DFT results

Q: What does HSE give for LiInTe2 [R-3m] (remark: doubtful: it includes the strain energy of another functional's geometry)?
A: The E_f is -0.63 eV per atom.

Task: estimate the RPA@r2SCAN result for half-Heusler SnCuMg.
Answer: E_f -0.21 eV per atom

Q: What does HSE give for TaFePbSrO6 [No. 216] (remark: not the ground state)?
A: The E_f is -2.35 eV per atom.

Q: What does r2SCAN+SOC give for InZnPt2Sr [No. 119]?
A: The E_f is -0.73 eV per atom.

As measured, BaTiO3 (P4mm) has a formation enthalpy of -394.8 kcal/mol.
Task: estimate the r²SCAN result for tetragonal barium titanate [No. 99].
Answer: E_f -3.41 eV per atom

Q: What does r²SCAN give for Ba2ScAsO6 [Fm-3m]?
A: The E_f is -2.87 eV per atom.

Experiment gives HgS (P3221) a formation enthalpy of -58.2 kJ/mol (α (cinnabar), 298 K).
Q: What does PET-OMAD-S (machine-learned potential) give for alpha-mercury sulfide (remark: doubtful: it includes the strain energy of another functional's geometry)?
A: The E_f is -0.16 eV per atom.

Q: What does GGA-PBEsol give for CsTlSiCl5Br [Imm2]?
A: The E_f is -1.35 eV per atom.

Task: estimate the r2SCAN+SOC result for ordered SbP0.5As1.5Ga [No. 25].
Answer: E_f 0.10 eV per atom

Task: estimate the LDA result for TlPF6 (thallium hexafluorophosphate) [No. 148] (remark: doubtful: it includes the strain energy of another functional's geometry).
Answer: E_f -2.68 eV per atom

Q: What does GGA-PBEsol give for Sn4AgAu [No. 10]?
A: The E_f is -0.08 eV per atom.

Task: estimate the GGA-PBEsol result for TiV2MoO6 [R3].
Answer: E_f -2.35 eV per atom

Q: What does AM05 give for WMo4C5 [P-6m2] (remark: doubtful: it includes the strain energy of another functional's geometry)?
A: The E_f is -0.25 eV per atom.

Task: estimate the GGA-PBEsol result for Cs3SO4F [No. 215].
Answer: E_f -2.12 eV per atom

Task: estimate the r2SCAN+D3(BJ)-ATM result for TlGaCl2F4 [C2/m] (remark: doubtful: it includes the strain energy of another functional's geometry).
Answer: E_f -1.97 eV per atom

Task: estimate the HSE result for Mg5Au3 [Cmmm].
Answer: E_f -0.48 eV per atom

Task: estimate the SCAN+rVV10 result for GaHgCdCsSe4 [No. 5].
Answer: E_f -0.70 eV per atom

Task: estimate the HSE result for KCsTeBr4I2 [No. 119].
Answer: E_f -1.08 eV per atom

Task: estimate the r²SCAN result for GaAu3Ca2 [No. 25].
Answer: E_f -0.75 eV per atom

Measurements on MgCrO4 (phase not stated) find a formation enthalpy of -318.3 kcal/mol.
Q: What does GAM give for MgCrO4 (magnesium chromate) [No. 14]?
A: The E_f is -1.71 eV per atom.

Q: What does GGA-PBEsol give for RbNa2P [R-3m]?
A: The E_f is -0.24 eV per atom.

Q: What does SCAN+rVV10 give for HgRuZr2 [No. 123]?
A: The E_f is -0.55 eV per atom.

Q: What does r2SCAN+rVV10 give for Zr2NbCN2 [No. 44]?
A: The E_f is -1.53 eV per atom.

Task: estimate the SevenNet-l3i5 (machine-learned potential) result for ZnNb2Ta3 [No. 123].
Answer: E_f 0.04 eV per atom

Task: estimate the r2SCAN+SOC result for BaZrS3 (barium zirconium sulfide) [No. 12].
Answer: E_f -2.11 eV per atom

Q: What does r2SCAN+SOC give for HfZr3CN3 [No. 99]?
A: The E_f is -1.74 eV per atom.

Q: What does r²SCAN give for RhLiAg2H6 [No. 225]?
A: The E_f is -0.02 eV per atom.

Q: What does LAK give for Cu3RhTi4 [No. 99] (remark: doubtful: it includes the strain energy of another functional's geometry)?
A: The E_f is -0.23 eV per atom.

Q: What does r2SCAN+rVV10 give for Cd2PbSnSeTe3 [No. 6]?
A: The E_f is -0.42 eV per atom.

Q: What does PET-OMAD-S (machine-learned potential) give for ordered SrLaAgSe2.5S0.5 [No. 12]?
A: The E_f is -1.49 eV per atom.

Q: What does HSE give for W2SrO6 [No. 12]?
A: The E_f is -2.38 eV per atom.

Task: estimate the GGA-PBEsol result for CuZrGe [No. 129].
Answer: E_f -0.66 eV per atom